Calculated properties

Task: estimate the r2SCAN result for KRbCdZn$_2$Se$_4$ (Cm).
Answer: lowest optical phonon at the zone centre (negative if imaginary) 34.63 cm⁻¹, mean electronic relative permittivity 5.055 and long-wavelength refractive index (mean over directions) 2.248

Q: What does HSEsol give for LuAl2N3 (Imm2)?
A: The lowest optical phonon at the zone centre (negative if imaginary) is 161.9 cm⁻¹.

Q: What does PBEsol give for CaCd$_2$Sb$_2$ (P$\bar{3}$m1) (at 4 GPa)?
A: The lowest optical phonon at the zone centre (negative if imaginary) is 52.60 cm⁻¹.

Q: What does PBEsol give for ScO$_2$ (C2/m) (-1.5% uniaxial strain along [100])?
A: The lowest optical phonon at the zone centre (negative if imaginary) is 191.5 cm⁻¹.

Q: What does PBEsol give for ZnSiP$_2$ (Pna2$_1$)?
A: The lowest optical phonon at the zone centre (negative if imaginary) is 81.06 cm⁻¹, the mean electronic relative permittivity is 10.77 and the long-wavelength refractive index (mean over directions) is 3.281.
Measurements on ZnSiP2 (I-42d) find an electronic permittivity of 9.26 (in the basal plane, 300 K, infrared reflectivity) and a refractive index of 3.31 (at 600 nm, in the basal plane, 300 K).

Task: estimate the MACE-MPA-0+D3(BJ) (machine-learned potential) result for Cu$_2$CdGeTe$_4$ (I$\bar{4}$2m) (at 0.5 GPa).
Answer: lowest optical phonon at the zone centre (negative if imaginary) 37.48 cm⁻¹

Task: estimate the PET-MAD-S 1.6 (machine-learned potential) result for NbCoMo$_4$ (Cmm2) (+2.4% biaxial strain in the (001) plane, other dimensions held).
Answer: lowest optical phonon at the zone centre (negative if imaginary) 51.67 cm⁻¹

Q: What does PET-OMat-S (machine-learned potential) give for ordered Ba$_{0.5}$Sr$_{0.5}$Ni$_2$ (Immm)?
A: The lowest optical phonon at the zone centre (negative if imaginary) is 82.65 cm⁻¹.

Q: What does PBEsol give for MgZrRuAg (P4mm)?
A: The lowest optical phonon at the zone centre (negative if imaginary) is 101.8 cm⁻¹.

Q: What does PET-MAD-S 1.6 (machine-learned potential) give for Lu$_2$HfO$_5$ (Cmcm)?
A: The lowest optical phonon at the zone centre (negative if imaginary) is 71.89 cm⁻¹, the mean lattice thermal conductivity at 300 K is 8.101 W/(m K) and the mean lattice thermal conductivity at 300 K with a single isotope of each element is 8.109 W/(m K).

Task: estimate the r2SCAN result for Ni2ZrGe2 (I4/mmm).
Answer: lowest optical phonon at the zone centre (negative if imaginary) 110.1 cm⁻¹, resistivity from phonons at 300 K (in the basal plane) 24.39 μΩ cm, resistivity from phonons at 300 K (along c) 13.02 μΩ cm, electron-phonon coupling constant λ 0.381 and electrons' mean free path at 300 K 6.237 nm

Q: What does PET-OMat-S (machine-learned potential) give for GeSn2Te2Se (C2)?
A: The lowest optical phonon at the zone centre (negative if imaginary) is -83.43 cm⁻¹.

Task: estimate the PBEsol+D4 result for Mg3HgS4 (P-43m) (+1% biaxial strain in the (110) plane).
Answer: lowest optical phonon at the zone centre (negative if imaginary) 53.54 cm⁻¹, mean electronic relative permittivity 5.150 and long-wavelength refractive index (mean over directions) 2.269

Task: estimate the PET-OMat-S (machine-learned potential) result for TiVRu$_2$Si$_4$ (P4/mmm) (on the lattice of TiVNi2Si4).
Answer: lowest optical phonon at the zone centre (negative if imaginary) -44.32 cm⁻¹

Q: What does r2SCAN give for Sr$_2$Ca$_2$Bi$_2$S (I4/mmm)?
A: The lowest optical phonon at the zone centre (negative if imaginary) is 49.93 cm⁻¹.

Q: What does r2SCAN give for ordered AlP$_{0.8}$Sb$_{0.2}$ (Cm)?
A: The lowest optical phonon at the zone centre (negative if imaginary) is 78.07 cm⁻¹.

Q: What does MACE-MPA-0 (machine-learned potential) give for Hf$_6$N$_2$O (P$\bar{3}$1m) (at 7.5 GPa)?
A: The lowest optical phonon at the zone centre (negative if imaginary) is 92.08 cm⁻¹.

Task: estimate the SevenNet-0+D3(BJ) (machine-learned potential) result for ordered Sn$_{0.5}$Si$_{0.125}$Ge$_{0.375}$ (Cm) (+0.5% uniaxial strain along [001]).
Answer: lowest optical phonon at the zone centre (negative if imaginary) 40.62 cm⁻¹

Q: What does CHGNet 0.3.0 (machine-learned potential) give for Al$_2$In$_2$PAs$_3$ (C2/m)?
A: The lowest optical phonon at the zone centre (negative if imaginary) is -177.0 cm⁻¹.

Task: estimate the PBEsol result for BaCu$_2$O$_2$ (I4$_1$/amd) (+4.5% shear strain between [100] and [001]).
Answer: lowest optical phonon at the zone centre (negative if imaginary) 45.88 cm⁻¹

Q: What does vdW-DF3-opt2 give for InSiS$_3$ (P$\bar{3}$1m) (+1% biaxial strain in the (0001) plane)?
A: The lowest optical phonon at the zone centre (negative if imaginary) is 46.67 cm⁻¹.

Task: estimate the PBEsol result for 211 MAX phase V$_2$AlC (-3% uniaxial strain along [11-20], other dimensions held).
Answer: lowest optical phonon at the zone centre (negative if imaginary) 113.4 cm⁻¹

Task: estimate the r2SCAN result for VMnFeSn (F$\bar{4}$3m) (on the lattice of TaMnFeSn) (remark: doubtful: the cells may be in different spin or electronic states, so their differences needn't come from the stated change).
Answer: lowest optical phonon at the zone centre (negative if imaginary) 160.6 cm⁻¹

Q: What does HSE06 give for AgSn$_4$ (Ccce)?
A: The lowest optical phonon at the zone centre (negative if imaginary) is 22.85 cm⁻¹.

Task: estimate the MACE-MPA-0 (machine-learned potential) result for Ca3FeNb2O9 (P-3m1).
Answer: lowest optical phonon at the zone centre (negative if imaginary) -173.5 cm⁻¹

Q: What does PET-MAD-S 1.6 (machine-learned potential) give for GaAl$_4$N$_2$As$_3$ (R3m) (-0.75% biaxial strain in the (0001) plane)?
A: The lowest optical phonon at the zone centre (negative if imaginary) is 54.59 cm⁻¹.

Q: What does PET-OMAD-S (machine-learned potential) give for CdMg2S2Se (R3m)?
A: The lowest optical phonon at the zone centre (negative if imaginary) is 43.46 cm⁻¹.

Task: estimate the r2SCAN result for BeCdO$_2$ (I$\bar{4}$2d) (at 12 GPa).
Answer: lowest optical phonon at the zone centre (negative if imaginary) 127.2 cm⁻¹, mean electronic relative permittivity 4.208, long-wavelength refractive index (mean over directions) 2.051 and birefringence (extraordinary less ordinary index) -0.004

Task: estimate the PET-MAD-S 1.6 (machine-learned potential) result for CuAgGeS$_2$Te (Cm) (-1.5% biaxial strain in the (010) plane).
Answer: lowest optical phonon at the zone centre (negative if imaginary) 33.80 cm⁻¹

Q: What does HSE06 give for TiCr$_2$Mn (F$\bar{4}$3m)?
A: The lowest optical phonon at the zone centre (negative if imaginary) is 247.8 cm⁻¹.

Task: estimate the r2SCAN result for rock-salt InP (Fm-3m) (-0.5% biaxial strain in the (110) plane).
Answer: lowest optical phonon at the zone centre (negative if imaginary) 157.6 cm⁻¹

Q: What does PBEsol give for Na$_4$GaBr$_5$ (I4/m)?
A: The lowest optical phonon at the zone centre (negative if imaginary) is 36.51 cm⁻¹, the mean electronic relative permittivity is 3.676, the long-wavelength refractive index (mean over directions) is 1.917 and the birefringence (extraordinary less ordinary index) is 0.137.